compound; system; functional; remark; Fermi-level-independent charge state within the band gap of Si [e]
V_O near the HfO₂/Si(001) interface; a-HfO₂ region, 2.7 Å from interface 1 (top face of Si(001) facing HfO₂); TASK; "one site in one model; shallow levels aren't counted; a nearby site is lower; a lower state of another sort isn't counted; a lower structure may be missing"; 2
an O vacancy near the interface of nitrided SiO2 on Si(001); 0.1 Å into the amorphous SiO2 from interface 1, at a site bonded to 2 Si; TASK; "one site in one model; shallow levels aren't counted"; 0.00
interstitial O atom near the interface of a Si₂N₂O layer on Si(001); 0.6 Å into the Si from interface 2, bonded to 2 Si at charge 0, bonded to 2 Si at charge -2; HISS; "one site in one model; shallow levels aren't counted; the defect moves or rebonds away from this site"; 0.00
a Si dangling bond (backed by three Si) with added OH near the interface of HfSiO4 on Si(001); 0.6 Å into the Si from interface 2, the lower (001) face of Si against HfSiO4; r²SCAN; "one site in one model; shallow levels aren't counted; a lower structure may be missing; its depth differs with its charge"; 0.00
P on Si's site near the interface of Si3N4 on Si(001); 1.2 Å into the Si from interface 1; TASK; "one site in one model; shallow levels aren't counted"; 1
an O vacancy near the interface of Hf0.5Zr0.5O2/SiO2 on Si(001); 0.9 Å into the amorphous SiO2 from interface 2, the first interface of SiO2 with Hf0.5Zr0.5O2, at a site bonded to 1 Si + 1 Zr; r²SCAN; "one site in one model; shallow levels aren't counted; includes a wider rearrangement of the stack"; 2
interstitial O near the interface of ZrO2/SiO2 on Si(001); 4.7 Å into the amorphous ZrO2 from interface 3, the second interface of SiO2 with ZrO2, bonded to 1 Si + 2 Zr at charge -2; HSE06; "one site in one model; shallow levels aren't counted; includes a wider rearrangement of the stack; the defect moves or rebonds away from this site"; -2
near-interface Ti_Si in the Si₄O₅N₂/Si(001) system; a-Si₄O₅N₂ side, 1.5 Å from interface 2, local coordination 1 N + 3 O; HISS; "one site in one model; shallow levels aren't counted"; 0.00